First-principles data

Calculations on the Ti₃Ru₂ (101) surface [#123] (9.0 Å film) with hybrid DFT (HSE06) yield a vacuum work function of 3.7 eV.

Calculations on PdNi₂Ge₂ [#6] with hybrid DFT (HSE06) (remark: doubtful: it includes the strain energy of another functional's geometry) yield a heat of formation of -0.4 eV atom⁻¹.

Calculations on an Ir dopant on a Pt site (10-fold site) in MoPt₂Si₃ [#26] (1 in 8) with DFT (r2SCAN) yield a lattice constant a of 3.479 Å, a b of 9.209 Å, a c-axis length of 5.491 Å, an average of the 10 shortest interatomic distances from the doping site of 2.654 Å and a relative variation of the volume per atom of -0.369 %.

Calculations on the LaRhAsO (100) surface [#129] (4.1 Å film) with AM05 yield a vacuum work function of 4.0 eV.

With DFT-PBEsol, we obtain for the LaCu₂F₆ (110) surface [#12] (14.7 Å film) a surface energy of 0.3 J/m2.

With hybrid DFT (HSE06), we obtain for the Co₃NiSiGe (100) surface [#31] (5.5 Å film) a magnetic moment of 0.9 μ_B/atom.

Calculations on Sn₅As₄P [#139] with HISS yield a calculated band gap of 0.0 eV.

With hybrid DFT (HSE06), we obtain for a slab cut parallel to the (101̄0) plane of RuB (about 12 Å thick, with Ga for the outermost B) (remark: doubtful) a vacuum work function of 4.1 eV.

In experiments on AgSbTe2 (Fm-3m), the formation enthalpy is -44.5 kJ/mol (298 K, EMF). With r2SCAN+rVV10, we obtain for D4-ordered AgSbTe₂ (remark: doubtful: it includes the strain energy of another functional's geometry) a heat of formation of -0.1 eV atom⁻¹.

With DFT (r2SCAN), we obtain for a Li dopant on a Zn site in MgSc₄ZnO₈ [#160] (1 in 4) a ΔE_sub of 1.6 eV.

Calculations on the Y₂PtGa₂ (010) surface [#12] (8.5 Å film) with PET-OMAD-S (machine-learned potential) (remark: doubtful: the cells may differ in a second way, such as a distortion that only some of them made, so their differences needn't come from the stated change) yield a surface energy of 1.4 J/m2.

Calculations on the (110) surface of BaYAgSe3 [Cmcm] (12.1 Å film) with vdW-DF3-opt2 yield a calculated minimum direct band gap of 1.671 eV.

With DFT-PBEsol, we obtain for a Nb dopant on a Mg site in MgV₂O₄ [#141] (1 in 4) (remark: not the ground state; doubtful: the cells may differ in a second way, such as a distortion that only some of them made, so their differences needn't come from the stated change) a D(E) averaged from about 0.4 eV below to about 0.4 eV above E_F of 0.640 states/eV per atom.

With mBEEF, we obtain for the (100) surface of Mg2Ag2In [P4/mbm] (7.5 Å film) (remark: doubtful) a D(E) averaged from about 0.2 eV below to about 0.2 eV above E_F of 0.375 states/eV per atom.

Calculations on the (100) surface of CuAl11 [C2/m] (7.2 Å film) with N12 yield a D(E) averaged from about 0.2 eV below to about 0.2 eV above E_F of 0.443 states/eV per atom.

Calculations on neutral antisite Mg on the Sr sublattice in SrMgAgAl₂ [#44] (25-atom cell, from the pure elements) with DFT (r2SCAN) yield a formation energy of 1.8 eV.